Calculated properties

We ran r2SCAN+rVV10 on the reaction O-SiH(NMe2)2* + OH → O-SiH(NMe2)(OH)* + NMe2 (ligand's substitution by a radical; following O-H* + SiH(NMe2)3 → O-SiH(NMe2)2* + HNMe2; the grafted Si is bonded to one O of the surface) on hydroxylated α-cristobalite SiO2(101) (single silanols, 4.9 OH/nm²) (simulation cell of area 1.63 nm²) (remark: an electron probably moves, or a bond changes, on adsorption; the surface has already gained unpaired spins) and found that its zero-point correction to the barrier height measured from the adsorbed reactants is -0.04 eV and its zero-point correction to the adsorption energy of the unreacted molecule is 0.12 eV.

We ran r2SCAN+rVV10 on the reaction N-SiH2(NH2)* + NH3 → N-SiH(NH2)2* + H2 (co-reactant's ligand exchange; following N-H* + SiH2(NEt2)2 → N-SiH2(NEt2)* + HNEt2 and then N-SiH2(NEt2)* + NH3 → N-SiH2(NH2)* + HNEt2; the grafted Si is bonded to one NH of the surface) on (0001) face of β-Si3N4 bearing 6.0 NH2 and 6.0 NH per 100 Å² (simulation cell of area 1.50 nm²) and found that its zero-point correction to the barrier height measured from the adsorbed reactants is 0.03 eV, its vibrational zero-point contribution to the saddle-point energy relative to the reactants at infinite separation is 0.11 eV, its zero-point correction to the adsorption energy of the unreacted molecule is 0.08 eV and its ΔZPE (separated reactants → separated products) is -0.16 eV.

We ran r2SCAN+rVV10 on the etch step Cl2(g) → Cl (on a further Si) + Cl (on the site's neighbour Si), with the surface's Si-Si parted, and Si-H formed (the first reaction of Cl2 near the Si-Si back bond of (*GeH)(*Si)2SiH) on (100)-oriented Si0.5Ge0.5 with a 2×1 surface whose dimer atoms each carry one H (near the site: one Si that starts bonded to Si at 2.35, Ge at 2.38, Ge at 2.40 and Ge at 2.41 Å, 1.22 nm² cell) (remark: one random arrangement of the alloy) and found that its ΔZPE‡ (relative to the adsorbed state) is -0.01 eV, its transition-state ZPVE relative to that of the separated reactants is -0.01 eV, its ΔZPE for reactant adsorption is 0 eV and its zero-point energy difference, product minus isolated reactants is 0.02 eV.

We ran r2SCAN+rVV10 on the etch step (*Ge)(*GeH)2GeBr + HF(g) → (*Ge)(*GeH)GeBrF + *GeH2 (HF breaking the Ge-Ge chain bond) on H/Ge(110) at a coverage of one H on every top-layer Ge atom (in-plane cell area of 1.36 nm²) and found that its ΔZPE‡ (relative to the adsorbed state) is -0.15 eV, its transition-state ZPVE relative to that of the separated reactants is -0.09 eV, its ΔZPE for reactant adsorption is 0.05 eV and its zero-point energy difference, product minus isolated reactants is 0.01 eV.

We ran r2SCAN+rVV10 on the etch step (*Si)3Si(OCH3) + H2O(g) → (*Si)2Si(OCH3)(OH) + *SiH (H2O breaking the Si-Si back bond) on H/Si(111) at a coverage of one H on every top-layer Si atom (in-plane cell area of 1.15 nm²) and found that its ΔZPE‡ (relative to the adsorbed state) is -0.11 eV, its transition-state ZPVE relative to that of the separated reactants is -0.05 eV, its ΔZPE for reactant adsorption is 0.06 eV and its zero-point energy difference, product minus isolated reactants is 0.01 eV.